Within HSE06, F on S's site in HfS2 (R-3m) is found to have a donor level (0/+) above Ev of 1.76 eV and a donor level (0/+) below Ec of 0.02 eV.

Within r2SCAN with HSE06 band edges, a nitrogen atom occupying a sulfur lattice site (N_S) in kiddcreekite (Cu₆SnWS₈) (site 16e at 0.88 0.88 0.88) is found to have an acceptor level (−/0) above Ev of 0.23 eV and an acceptor level (−/0) below Ec of 1.37 eV.

Within r2SCAN with HSE06 band edges, N on O's site in Sr2AlNbO6 (Fm-3m) is found to have a donor level (0/+) above Ev of 1.30 eV, a donor level (0/+) below Ec of 3.22 eV, an acceptor level (−/0) above Ev of 1.59 eV and an acceptor level (−/0) below Ec of 2.93 eV.

Within DD-RSH-CAM, a vacant oxygen site (Va_O) in beta-lithium phosphate (site 2a at 0 0.82 0.83) (remark: further charges may be stable) is found to have a double donor level (+/2+) above Ev of 4.77 eV, a double donor level (+/2+) below Ec of 6.17 eV, a donor level (0/+) above Ev of 4.84 eV and a donor level (0/+) below Ec of 6.10 eV.

Within DD-RSH-CAM, a sodium atom occupying a barium lattice site (Na_Ba) in Ba(PF₆)F (P-1, No. 2) (remark: further charges may be stable) is found to have a donor level (0/+) above Ev of 2.02 eV, a donor level (0/+) below Ec of 10.78 eV, an acceptor level (−/0) above Ev of 4.14 eV and an acceptor level (−/0) below Ec of 8.66 eV.

Within HSE06, Mg on Tm's site in RbTmO2 (R-3m) (remark: further charges may be stable; 4f levels left out) is found to have a transition level (−/+) above Ev of 0.81 eV and a transition level (−/+) below Ec of 4.35 eV.

Within PBE0, interstitial H in hexagonal La2O3 (P-3m1) is found to have a transition level (−/+) above Ev of 3.72 eV.

Within HSE06, a germanium atom occupying a phosphorus lattice site (Ge_P) in NaP (sodium monophosphide) (P2₁2₁2₁, No. 19) (site 4a at 0.15 0.18 0.12) is found to have a donor level (0/+) above Ev of 0.18 eV, a donor level (0/+) below Ec of 1.37 eV, an acceptor level (−/0) above Ev of 0.61 eV and an acceptor level (−/0) below Ec of 0.94 eV.

Within r2SCAN+rVV10 with HSE06 band edges, an aluminum interstitial (Alᵢ) in 2H-tungsten disulfide (remark: further charges may be stable) is found to have a triple donor level (2+/3+) above Ev of 0.04 eV, a triple donor level (2+/3+) below Ec of 1.54 eV, a double donor level (+/2+) above Ev of 0.40 eV, a double donor level (+/2+) below Ec of 1.18 eV, a donor level (0/+) above Ev of 1.50 eV and a donor level (0/+) below Ec of 0.08 eV.

An antimony atom occupying a tin lattice site (Sb_Sn) in Zn₂SnO₄ (zinc orthostannate) (Cmmm, No. 65) was studied in HSE06, where its donor level (0/+) above Ev equals 2.47 eV and its donor level (0/+) below Ec equals 0.01 eV.

In experiments on Si (Fd-3m), the defect level below the conduction band is 0.029 eV (for Li, donor, interstitial, ion-implanted, annealed 410 C) and the defect level below the conduction band is 0.034 eV (for Li, donor, interstitial). A lithium interstitial (Liᵢ) in 2H-silicon was studied in r2SCAN with HSE06 band edges, where its donor level (0/+) above Ev equals 0.94 eV and its donor level (0/+) below Ec equals 0.03 eV.

Si on B's site in KNa2BO3 (Pmmn) was studied in HSE06, where its donor level (0/+) above Ev equals 2.44 eV, its donor level (0/+) below Ec equals 2.24 eV, its acceptor level (−/0) above Ev equals 3.93 eV and its acceptor level (−/0) below Ec equals 0.75 eV.

A vacant mercury site (Va_Hg) in HgCd₂S₃ (Cc, No. 9) was studied in HSE06 (remark: further charges may be stable), where its transition level (0/2+) above Ev equals 0.69 eV, its transition level (0/2+) below Ec equals 0.83 eV, its transition level (2−/0) above Ev equals 0.83 eV and its transition level (2−/0) below Ec equals 0.69 eV.

A carbon atom occupying an oxygen lattice site (C_O) in tetragonal lanthanum oxyfluoride (P4/nmm, No. 129) was studied in HSE06, where its transition level (2+/4+) above Ev equals 2.80 eV, its transition level (2+/4+) below Ec equals 3.56 eV, its double donor level (+/2+) above Ev equals 2.99 eV, its double donor level (+/2+) below Ec equals 3.37 eV, its double acceptor level (2−/−) above Ev equals 3.88 eV and its double acceptor level (2−/−) below Ec equals 2.49 eV.

Within r2SCAN with HSE06 band edges, a hydrogen interstitial (Hᵢ) in ordered Ga₀.₇₅Al₀.₂₅P (I-42m, No. 121) is found to have a transition level (−/+) above Ev of 1.26 eV and a transition level (−/+) below Ec of 1.02 eV.

I vacancy in Mg8B5N10I (Imma) was studied in DD-RSH-CAM, where its donor level (0/+) above Ev equals 4.07 eV, its donor level (0/+) below Ec equals 1.30 eV, its acceptor level (−/0) above Ev equals 4.91 eV and its acceptor level (−/0) below Ec equals 0.45 eV.